With MS-PBEl, we obtain for a sheet of Ge2Te3 a WF of 4.97 eV.
Calculations on a (001) slab of ZrWSi (film thickness ~8 Å, plane indexed on the ordered lattice) with MS1 yield a WF of 4.10 eV.
Calculations on a (100) slab of Ta4Ga2C (slab thickness of about 7 Å, indexed in the ordered cell, Ta atoms nearest the surface replaced with Zr) with r2SCAN yield a WF of 3.93 eV.
Calculations on the (110) surface of ScCrO4 (I41/amd) (9.5-Å-thick slab) with PBEsol yield a WF of 5.20 eV.
Calculations on the (111) surface of Cu3Au-type Mn3Sb (6.5-Å-thick slab) with r2SCAN+rVV10 yield a WF of 4.03 eV.
Calculations on the (10-10) surface of TiRhP (P-62m) (16.2-Å-thick slab) with HSE06 yield a WF of 3.69 eV.
With vdW-DF2, we obtain for the (100) surface of RuIn3 (P42/mnm) (10.5-Å-thick slab) a WF of 3.99 eV.
With PBEsol, we obtain for a (010) slab of Sc2Ni2Zn (slab thickness of about 8 Å, indexed in the ordered cell, Ni atoms nearest the surface replaced with Ir) a WF of 4.04 eV.
Calculations on the (101) surface of CrCuAl (P4/nmm) (8.3-Å-thick slab) with HSE12s yield a WF of 3.88 eV.
With LDA, we obtain for a 2D form of PdV2Te6 (C2/m) (1L) a WF of 4.97 eV.
Calculations on the (100) surface of Zr2TiGa2 (P4/mbm) (10.5-Å-thick slab) with r2SCAN yield a WF of 3.78 eV.
With r2SCAN, we obtain for a (001) slab of TiPt4 (film thickness ~14 Å, plane indexed on the ordered lattice) a WF of 4.85 eV.
Calculations on the (10-10) surface of SrPt3Si2 (P63/mmc) (3.6-Å-thick slab) with SCAN+rVV10 yield a WF of 4.16 eV.
Calculations on the (110) surface of Mg4ZrZn5 (P4/mmm) (4.5 Å film) with r2SCAN+D3(BJ) yield a WF of 3.61 eV.
With mBEEF, we obtain for the (001) surface of ScMnSi (P4/nmm) (13.3-Å-thick slab) a WF of 3.21 eV.
Calculations on the (0001) surface of D019 MoIr3 (8.7-Å-thick slab) with HSE06 yield a WF of 5.44 eV.